DFT results

1. Rb$_{2}$ReCl$_{4}$F$_{2}$ (space group C2/m): r²SCAN+rVV10 effective mass of holes in the a direction 3.4 m₀, hole mass along the b-axis 8.8 m₀
2. Cs$_{3}$Rb$_{4}$NaCl$_{8}$ (space group R$\bar{3}$m): r²SCAN+rVV10 effective hole mass parallel to the ab plane 5.6 m₀, m$_{h}$* (∥ c) 5.7 m₀
3. CaFeAmO$_{4}$ (space group Cmc2$_{1}$): r²SCAN+U m$_{h}$* (∥ c) 4.3 m₀, hole mass along the b-axis 6.6 m₀, effective mass of holes in the a direction 10 m₀
4. BaCe$_{2}$CuSe$_{5}$ (space group I4/mcm): r²SCAN+rVV10 effective hole mass parallel to the ab plane 3.3 m₀, m$_{h}$* (∥ c) 2.6 m₀
5. Zr2FePdBi2 (space group I-42d): r2SCAN effective hole mass parallel to the ab plane 1.3 m₀, m$_{h}$* (∥ c) 9.2 m₀
6. FrGaHP3O10 (space group C2): r2SCAN effective mass of holes in the a direction 3.6 m₀
7. Cs3YF6 (space group I4/mmm): r2SCAN effective hole mass parallel to the ab plane 1.6 m₀
8. hexagonal diamond elemental silicon (space group P6$_{3}$/mmc): r2SCAN effective hole mass parallel to the ab plane 0.35 m₀, m$_{h}$* (∥ c) 0.56 m₀ [experimental value: Si (Fd-3m): hole mass 0.55 m_e; Si (phase not stated): hole mass 0.16 m_e (lowest hole mass)]
9. Ba$_{4}$GeN$_{4}$ (space group P$\bar{1}$): r2SCAN hole mass m$_{h}$ at 13° off the b-axis 1.7 m₀, hole mass m$_{h}$ at 8 degrees from [101] 2.9 m₀, hole mass m$_{h}$ at 28 degrees from [10$\bar{1}$] 7.1 m₀
10. Mg$_{14}$NiAlO$_{16}$ (space group Pmmm): r²SCAN+U m$_{h}$* (∥ c) 21 m₀
11. C$_{8}$H$_{14}$O$_{8}$ (space group P$\bar{1}$): r²SCAN+rVV10 hole eff. mass (13° from a) 11 m₀, hole mass m$_{h}$ at 14 degrees from [01$\bar{1}$] 25 m₀
12. NaLiRuCl$_{6}$ (space group P$\bar{3}$1c): r2SCAN effective hole mass parallel to the ab plane 12 m₀, m$_{h}$* (∥ c) 11 m₀
13. barium oxide chloride (space group P6$_{3}$mc): r²SCAN+rVV10 effective hole mass parallel to the ab plane 9.8 m₀, m$_{h}$* (∥ c) 16 m₀
14. Sr$_{2}$CdBiAs (space group Cmc2$_{1}$): r²SCAN+rVV10 effective mass of holes in the a direction 0.10 m₀, hole mass along the b-axis 0.44 m₀, m$_{h}$* (∥ c) 0.75 m₀
15. FrCuCoS$_{2}$ (space group I$\bar{4}$m2): r2SCAN effective hole mass parallel to the ab plane 1.4 m₀
16. SrCaNiWO$_{6}$ (space group Pc): r²SCAN+U m$_{h}$* (12° from c*) 4.1 m₀, m$_{h}$* perpendicular to that direction 7.0 m₀
17. hexagonal gadolinium trihydroxide: r2SCAN effective hole mass parallel to the ab plane 2.6 m₀, m$_{h}$* (∥ c) 0.72 m₀
18. Rb5PaSe5 (space group C2/m): r²SCAN+rVV10 hole mass along the b-axis 3.6 m₀, hole effective mass at 2 degrees from the crystallographic c direction 5.0 m₀, valence-band hole effective mass at an angle of 2° to the reciprocal axis a* 14 m₀
19. AlIrBr$_{6}$ (space group C2): r²SCAN+rVV10 m$_{h}$* (∥ c) 1.9 m₀, m$_{h}$* normal to the bc plane 2.2 m₀, hole mass along the b-axis 2.8 m₀
20. C12H8CdN8 (space group C2/c): r²SCAN+rVV10 m$_{h}$* (∥ c) 2.3 m₀
21. CaCd$_{3}$O$_{4}$ (space group Cmmm): r2SCAN hole mass along the b-axis 0.49 m₀, m$_{h}$* (∥ c) 1.6 m₀, effective mass of holes in the a direction 1.6 m₀
22. Li$_{3}$MgNi$_{3}$O$_{8}$ (space group P1): r²SCAN+U hole effective mass at 17 degrees from the crystallographic c direction 1.2 m₀, hole mass m$_{h}$ at 19 degrees from [110] 2.5 m₀, hole effective mass along [1$\bar{1}$0] 20 m₀
23. manganese orthoarsenate (space group P2$_{1}$/c): r²SCAN+U hole mass along the b-axis 1.5 m₀, out-of-plane hole effective mass (⊥ ab) 12 m₀, effective mass of holes in the a direction 23 m₀
24. lithium hexafluorostannate (space group P4$_{2}$/mnm): r2SCAN effective hole mass parallel to the ab plane 3.5 m₀, m$_{h}$* (∥ c) 4.4 m₀